Computed values

Q: What does r2SCAN+rVV10 give for Pca2₁ Hf₀.₅Zr₀.₅O₂ with 6.25% Ga on cation sites, compensated by vacancies on 1.56% of O sites (clamped to the polar phase's (001) plane at -1% biaxial strain, in its own lowest orientation, one quasi-random Hf15Zr15Ga2O63 cell)?
A: The mean Bader charge of Ga is 2.01 e, the mean Bader charge of Hf is 2.73 e, the mean Bader charge of Zr is 2.68 e and the mean Bader charge of O is -1.35 e.

Q: What does r2SCAN+rVV10 give for wurtzite GaN with B on 16.7% of the cation sites ((0001) film at -3% biaxial strain, one quasi-random Ga40B8N48 cell)?
A: The mean Bader charge of Ga is 1.67 e, the mean Bader charge of B is 2.25 e and the mean Bader charge of N is -1.76 e.

Q: What does r2SCAN+rVV10 give for rock salt GaN with compensating vacancies on 4.17% of the cation sites and compensating vacancies on 4.17% of the N sites (stress-free, Ga46N46 cell)?
A: The mean Bader charge of Ga is 1.73 e and the mean Bader charge of N is -1.73 e.

Task: estimate the r2SCAN+rVV10 result for wurtzite-structure GaN containing 4.17 at.% strontium and 4.17 at.% tin relative to total cations (stress-free, one quasi-random Ga44Sr2Sn2N48 cell).
Answer: mean Bader charge of Ga 1.66 e, mean Bader charge of Sr 1.44 e, mean Bader charge of Sn 2.04 e and mean Bader charge of N -1.66 e

Q: What does r2SCAN+rVV10 give for NaCl-type GaN with Lu substituting 50% of the cations (stress-free, one quasi-random Ga24Lu24N48 cell)?
A: The mean Bader charge of Ga is 1.61 e, the mean Bader charge of Lu is 1.97 e and the mean Bader charge of N is -1.79 e.

Q: What does r2SCAN+rVV10 give for Pca2₁ ZrO₂ with 6.25% Ga on cation sites, compensated by vacancies on 1.56% of O sites ((001) film at -3% biaxial strain, one quasi-random Zr30Ga2O63 cell)?
A: The mean Bader charge of Ga is 2.03 e, the mean Bader charge of Zr is 2.68 e and the mean Bader charge of O is -1.34 e.

Q: What does r2SCAN+rVV10 give for layered hexagonal AlN doped with 66.7 cat% Ga, held flat (stress-free, one quasi-random Ga32Al16N48 cell)?
A: The mean Bader charge of Ga is 1.72 e, the mean Bader charge of Al is 2.52 e and the mean Bader charge of N is -1.98 e.

Task: estimate the r2SCAN+rVV10 result for wurtzite-structure GaN containing 16.7 at.% strontium and 16.7 at.% germanium relative to total cations (stress-free, one quasi-random Ga32Sr8Ge8N48 cell).
Answer: mean Bader charge of Ga 1.63 e, mean Bader charge of Sr 1.45 e, mean Bader charge of Ge 2.01 e and mean Bader charge of N -1.67 e

Task: estimate the r2SCAN+rVV10 result for wurtzite-structure GaN containing 12.5 at.% calcium and 12.5 at.% silicon relative to total cations (stress-free, one quasi-random Ga36Ca6Si6N48 cell).
Answer: mean Bader charge of Ga 1.65 e, mean Bader charge of Si 3.13 e, mean Bader charge of Ca 1.44 e and mean Bader charge of N -1.81 e

Task: estimate the r2SCAN+rVV10 result for Ca-Ge co-doped h-BN-like GaN (16.7% Ca, 16.7% Ge of cation sites), constrained to be planar (stress-free, one quasi-random Ga32Ca8Ge8N48 cell).
Answer: mean Bader charge of Ga 1.67 e, mean Bader charge of Ca 1.43 e, mean Bader charge of Ge 2.03 e and mean Bader charge of N -1.69 e

Task: estimate the r2SCAN+rVV10 result for wurtzite GaN with Gd on 16.7% of the cation sites (stress-free, one quasi-random Ga40Gd8N48 cell).
Answer: mean Bader charge of Ga 1.64 e, mean Bader charge of Gd 1.90 e and mean Bader charge of N -1.68 e

Q: What does r2SCAN+rVV10 give for wurtzite-structure GaN with 12.5% cation-site occupancy by silicon and 4.17% charge-compensating metal-site vacancies (stress-free, one quasi-random Ga40Si6N48 cell)?
A: The mean Bader charge of Ga is 1.68 e, the mean Bader charge of Si is 3.14 e and the mean Bader charge of N is -1.79 e.